First-principles data

compound, symmetry, system, theory, remark, result
AgAuI₂, "P6₃/mmc, No. 194", -, optB86b-vdW, -, formation energy -0.23 eV/atom
BaNi₂Sn₂O₇, "I4/mmm, No. 139", -, optPBE-vdW, not the ground state, computed bandgap energy 0.00 eV
ilmenite-type MgGeO₃, -, "-3% uniaxial deformation along [0001], cell otherwise fixed", PBEsol, -, E_strain 8.242 meV atom⁻¹; uniaxial stress σ (positive in tension) -9.166 GPa
alpha-Zn₂V₂O₇, -, strained +0.75% in shear between [010] and [100], PBEsol, without LO-TO splitting, highest-frequency Γ mode without LO–TO splitting 964 cm⁻¹
Zr2InN, R3m, -, r2SCAN+SOC, -, density of electronic states g(E) within roughly 0.2 eV on either side of the Fermi level 0.424 states/eV per atom; mean Fermi velocity ⟨vF⟩ 4.183 10⁵ m/s
WMnCrAl, "F-43m, No. 216", -, HSE06, -, computed bandgap energy 0.00 eV
Mg2ZrN2, P-3m1, "-3% uniaxial strain along [0001], other dimensions held", HSE06, -, lowest ω_opt(Γ) (< 0 if imaginary) 172.6 cm⁻¹
CoPt3O6, Cmmm, at 2 GPa, MS1, not the ground state, net magnetization 0.30 μ_B/atom